compound & space group & case & theory & remark & result \\
\hline
monoclinic Co3Fe2Mn & #12 & - & PBEsol & without LO-TO splitting & highest zone-center phonon 313 cm⁻¹ \\
tetragonal In4Pd & #88 & - & PET-OMat-S (machine-learned potential) & - & shear modulus (Hill average) 10.86 GPa; Young's modulus (Hill average) 30.13 GPa; elastic constant C11 69.09 GPa; elastic constant C12 33.14 GPa; elastic constant C13 30.64 GPa; elastic constant C33 74.76 GPa \\
tetragonal Al3Ir2Mn & #123 & biaxially strained by -3.6% in the (110) plane, cell otherwise fixed & vdW-DF-cx & - & magnetic moment 0.24 μB per atom \\
rhombohedral Al2C3Ti5 & #166 & under uniaxial strain of +2% in the [11-20] direction, other dimensions fixed & HISS & - & theoretical band gap 0.00 eV \\
LaCoIr & Imma & - & PBEsol & - & lowest optical phonon at the zone centre (negative if imaginary) 73.25 cm⁻¹ \\
YNi2P2 & P4/nmm & - & r2SCAN & - & formation energy -1.07 eV per atom \\
cubic Br6GeSr & #225 & - & SevenNet-0 (machine-learned potential) & - & shear modulus (Hill average) 7.80 GPa; Young's modulus (Hill average) 19.90 GPa; elastic constant C11 39.97 GPa; elastic constant C12 2.20 GPa; elastic constant C44 3.89 GPa; Poisson's ratio (Hill average) 0.276 \\
rhombohedral Ir3RuSe8 & #148 & - & PBEsol & - & density of states within about 0.4 eV of the Fermi level 0.636 states/eV per atom \\
trigonal Co9Fe2Pd & #156 & - & MACE-MPA-0 (machine-learned potential) & - & formation energy 0.06 eV per atom \\
monoclinic Cd5Se4Te4Zn3 & #8 & - & PBEsol & - & volume 28.8 Å³ per atom \\
hexagonal Hf5Mg & #189 & - & PBEsol & - & volume 21.3 Å³ per atom \\
orthorhombic MgO3V & #63 & +0.8% equibiaxial strain in (100) & PBEsol & - & largest spin moment on one atom 0.692 μB; energy relative to the unstrained cell 1.363 meV/atom; mean in-plane stress, positive in tension 2.061 GPa \\
orthorhombic FeS3U & #63 & +1.6% [001] uniaxial strain & OFR2 & - & magnetic moment 0.40 μB per atom \\
triclinic C6H12Cl2HgN4O3 & #2 & - & SevenNet-0+D3(BJ) (machine-learned potential) & - & formation energy -0.51 eV per atom \\
orthorhombic MoO4Zn & #63 & - & r2SCAN & - & hole mass (harmonic mean over directions) 1.892 m_e \\
triclinic CuMnO2 & #2 & -1% equibiaxial strain in (001) & PBEsol & - & magnetic moment 0.00 μB per atom \\